interstitial C near the interface of SiO2 on 4H-SiC(11-20), 0.9 Å into the 4H-SiC from interface 1, bonded to 1 C + 2 Si at charge +2, bonded to 1 C + 3 Si at charge -2 / HISS (remark: one site in one model; a lower state of another sort isn't counted; the defect moves or rebonds away from this site; not converged with the cell's size; the same calculation in HSE06 missed its lab check) / effective electron correlation energy, U_eff, of the defect in charge state -1 -0.37 eV
interstitial H near the SiO₂/Si(110) interface, 7.5 Å into the Si from interface 2, bonded to 2 Si at charge +1, bonded to 1 Si at charge -1 / DFT-r2SCAN (remark: one site in one model; the same calculation in HSE06 missed its lab check) / effective electron correlation energy, U_eff, of the defect in charge state 0 -0.17 eV
hydrogen interstitial (H_i) in the vicinity of the Al₂O₃–4H-SiC(0001) interface, 5.2 Å into the 4H-SiC from interface 1, the Si face, (0001), of 4H-SiC against Al2O3, bonded to 1 C + 1 Si at charge +1, bonded to 4 Si at charge -1 / DFT-HSE06 (remark: one site in one model; this method missed its lab check) / effective electron correlation energy, U_eff, of the defect in charge state 0 -1.36 eV
self-trapped holes (a peroxide at charge +2) in amorphous In-Ga oxide (In:Ga = 1:2), on atoms within a few Å of an O site at the top of the valence band, originally bonded to In at 2.02 Å, In at 2.08 Å, In at 2.12 Å / DFT-r2SCAN (remark: a learned potential made the glass; not checked against measurements, and a related check on crystals missed; a single hole may be bound too weakly; one site in one model; the holes would rather be in the valence band) / effective correlation energy U -0.44 eV
O3≡Ge• dangling bond near the GeO₂/Ge(001) interface, 3.6 Å into the amorphous GeO2 from interface 2 / DFT-r2SCAN (remark: one site in one model; not converged with the cell's size; the same calculation in HSE06 missed its lab check) / effective electron correlation energy, U_eff, of the defect in charge state 0 0.50 eV
O vacancy in the near-interface region of SiO₂ on polar-face GaN, 1.8 Å into the amorphous SiO2 from interface 2, the N face, (000-1), of GaN against SiO2, at a site bonded to 1 Ga + 1 Si / TASK (remark: one site in one model; the defect moves or rebonds away from this site; not converged with the cell's size; the same calculation in HSE06 missed its lab check) / effective electron correlation energy, U_eff, of the defect in charge state +1 -1.47 eV
interstitial O in amorphous In-Ga-Zn oxide (In:Ga:Zn = 3:2:1), at a site where it rests at charge 0 as a peroxide ion, with O bonded to Ga at 1.86 Å, In at 2.18 Å, and O bonded to Ga at 2.16 Å, In at 2.17 Å / DD-PBE0 (remark: a learned potential made the glass; not checked against measurements, and a related check on crystals missed; a single hole may be bound too weakly; one site in one model; includes a lasting rearrangement of the glass) / effective correlation energy U -0.80 eV
interstitial molecular O₂ in amorphous Ga₂O₃, at a site beside a void where it rests at charge 0 as a triplet O2 molecule, with O bonded to no metal, and O bonded to no metal / HISS (remark: a learned potential made the glass; not checked against measurements, and a related check on crystals missed; one site in one model) / effective correlation energy U -0.56 eV
interstitial O in amorphous InGaZnO₄ (cooling rate of 3 × 10¹² K/s), at a site where it rests at charge 0 as a peroxide ion, with O bonded to In at 2.19 Å, In at 2.22 Å, Zn at 2.26 Å, and O bonded to Ga at 2.10 Å, Zn at 2.11 Å / DFT-r2SCAN (remark: a learned potential made the glass; not checked against measurements, and a related check on crystals missed; a single hole may be bound too weakly; one site in one model) / effective correlation energy U -0.19 eV
one N atom replacing one O atom in amorphous In-Ga-Zn oxide (In:Ga:Zn atomic ratio 4:1:1), at an O site originally bonded to Ga at 1.82 Å, In at 2.11 Å, In at 2.17 Å / DD-PBE0 (remark: a learned potential made the glass; not checked against measurements, and a related check on crystals missed; a single hole may be bound too weakly; one site in one model) / effective correlation energy U 0.50 eV
one N atom replacing one O atom in amorphous In-Ga-Zn oxide (In:Ga:Zn atomic ratio 2:3:1), at an O site originally bonded to Ga at 1.91 Å, Zn at 1.95 Å, Zn at 1.98 Å, In at 2.20 Å / HSE06 (relaxed in HSE06) (remark: a learned potential made the glass; not checked against measurements, and a related check on crystals missed; one site in one model; includes a lasting rearrangement of the glass) / effective correlation energy U -0.68 eV
interstitial H near the interface of amorphous Al2O3 on β-Ga2O3(-201), 0.0 Å into the β-Ga2O3 from interface 2, bonded to 1 O at charge +1, bonded to 1 Ga at charge -1 / TASK (remark: one site in one model; the H stays a proton, with its electrons on the stack's own atoms; its depth differs with its charge; the same calculation in HSE06 missed its lab check) / effective electron correlation energy, U_eff, of the defect in charge state 0 -2.91 eV
interstitial oxygen in amorphous indium gallium zinc oxide (In:Ga:Zn = 1:3:6), at a site where it rests at charge 0 as a peroxide ion, with O bonded to Ga at 1.95 Å, Zn at 2.00 Å, Zn at 2.23 Å, and O bonded to In at 2.31 Å, In at 2.36 Å / DFT-HSE06 (remark: a learned potential made the glass; not checked against measurements, and a related check on crystals missed; a single hole may be bound too weakly; one site in one model; includes a lasting rearrangement of the glass) / effective correlation energy U -0.82 eV
oxygen interstitial (O_i) in amorphous In-Ga oxide with In:Ga = 2:1, at a site where it rests at charge 0 as a peroxide ion, with O bonded to Ga at 2.14 Å, In at 2.24 Å, In at 2.44 Å, and O bonded to Ga at 2.05 Å, In at 2.23 Å, In at 2.40 Å, In at 2.63 Å / DFT-r2SCAN (remark: a learned potential made the glass; not checked against measurements, and a related check on crystals missed; a single hole may be bound too weakly; one site in one model) / effective correlation energy U -0.15 eV
O vacancy near the amorphous Al₂O₃/amorphous In₃GaZn₂O₈ interface, 2.1 Å into the amorphous Al2O3 from interface 2, at a site bonded to 2 Al / HISS (remark: one site in one model; not converged with the cell's size; a lower structure may be missing; the same calculation in HSE06 missed its lab check) / effective electron correlation energy, U_eff, of the defect in charge state +1 -1.65 eV
N_O defect in a-Ga-Zn-O (Ga/Zn = 1/2), at an O site originally bonded to Ga at 1.92 Å, Zn at 1.96 Å, Zn at 1.99 Å, Zn at 2.09 Å / HISS (remark: a learned potential made the glass; not checked against measurements, and a related check on crystals missed; a single hole may be bound too weakly; one site in one model) / effective correlation energy U -0.37 eV